DFT results

Calculations on the (101) face of CdSbS2Br (space group C2/m, no. 12) (S termination above S and Br, from the bulk band edges) with HSE06 yield an electron affinity of 4.38 eV. With HSE06, we obtain for the (001) surface of YAgZrS4 (space group Imma) (ending in Zr2S4 over Ag, from the bulk band edges) an electron affinity of 4.79 eV. With HSE06, we obtain for the (101) face of InZn2CuSe4 (space group I-42m, no. 121) (a half layer of Cu termination above Se, from the bulk band edges) an electron affinity of 4.41 eV. With r2SCAN+U, we obtain for the (010) face of VNa3F6 (space group P21/c, no. 14) (F termination above F, from the bulk band edges) an electron affinity of 3.92 eV. Calculations on the (001) face of Mg2Si5N8 (space group Cc, no. 9) (Si termination above N, from the bulk band edges) with HSE06 yield an electron affinity of 1.67 eV. Calculations on the (10-11) face of 2H-AlAuO2 (O termination above Au (out of AuO) and Al, from the bulk band edges) with HSE06 yield an electron affinity of 4.07 eV. With HSE06, we obtain for the (100) surface of Bi12SiO20 (space group I23) (ending in 2 O over 4 Bi, from the bulk band edges) an electron affinity of 2.41 eV. Calculations on the (010) face of Rb4P2S6·6H2O (space group P21/c, no. 14) (2 H (out of SH2) termination above O (out of RbO), Rb (out of RbO), S (out of SH2), Rb, H, HO, S, O, S, H, H, 2 P, H, H, S, O, S, HO, H, Rb, SH2, RbO, RbO, SH2 and Rb, from the bulk band edges) with HSE06 yield an electron affinity of 1.24 eV. Calculations on the (010) face of BaMg2B2O6 (space group P-1, no. 2) (O termination above O and MgB, from the bulk band edges) with r2SCAN yield an electron affinity of 1.57 eV. With r2SCAN+rVV10, we obtain for the (010) face of K2CdSbS4H (space group P-1, no. 2) (K termination above K and S, from the bulk band edges) an electron affinity of 1.51 eV. Calculations on the (100) face of C9H9ClCuN5 (space group P-1, no. 2) (H (out of CNH) termination above C (out of CH), 2 H (out of C2H3), C2H (out of C2H3), H (out of CH), C, CN (out of CNH) and N, from the bulk band edges) with HSE06 yield an electron affinity of 1.89 eV. Calculations on the (010) surface of C8H9CoNO6 (space group P-1) (ending in N over H, from the bulk band edges) with HSE06 yield an electron affinity of 2.98 eV. With r2SCAN+rVV10, we obtain for the (01-1) face of Nb2S9 (space group P-1, no. 2) (3 S termination above S, from the bulk band edges) an electron affinity of 3.90 eV. With HSE06, we obtain for the (101) surface of CuRhSiS4 (space group Imma) (ending in Si over Cu, from the bulk band edges) an electron affinity of 3.84 eV. With HSE06, we obtain for the (100) face of Ga2InN3 (space group Cmc21, no. 36) (N termination above Ga, from the bulk band edges) an electron affinity of 4.50 eV. Calculations on the (010) surface of CsNaMoO4·2H2O (space group P212121) (ending in half a plane of O over H, half a plane of O and MoOH, from the bulk band edges) with r2SCAN yield an electron affinity of 1.92 eV. With HSE06, we obtain for the (102) surface of MgZn3Te4 (space group I-42m) (ending in MgZn3Te4 over MgZn3Te4, from the bulk band edges) an electron affinity of 3.36 eV. With r2SCAN, we obtain for the (101) face of chalcopyrite ZnGeAs2 (a half layer of As termination above Zn, As and Ge, from the bulk band edges) an electron affinity of 4.08 eV. In experiments on ZnGeAs2 (chalcopyrite, I-42d), the electron affinity is 4.2 eV. With r2SCAN, we obtain for the (11-20) face of RhGaSr3O6 (space group R-3c, no. 167) (2 Sr termination above 2 O, from the bulk band edges) an electron affinity of -0.16 eV. Calculations on the (01-12) face of SrHf4As6O24 (space group R-3, no. 148) (As termination above O, from the bulk band edges) with r2SCAN yield an electron affinity of 2.84 eV. Calculations on the (10-1) surface of Ca2CrNbO6 (space group P21/c) (ending in 2 O over O, from the bulk band edges) with HSE06 yield an electron affinity of 2.66 eV. Calculations on the (01-11) surface of trigonal Se (space group P3121) (ending in half a plane of Se over Se and Se, from the bulk band edges) with r2SCAN+rVV10 yield an electron affinity of 4.12 eV. Experiment gives Se (hexagonal, P3121) an electron affinity of 4.73 eV. Calculations on the (001) face of V3AgO8 (space group P21/m, no. 11) (O termination above V, from the bulk band edges) with r2SCAN yield an electron affinity of 6.81 eV. Calculations on the (130) face of Ca3C3Cl2 (space group Cmcm, no. 63) (Cl termination above Ca, from the bulk band edges) with r2SCAN yield an electron affinity of 1.97 eV.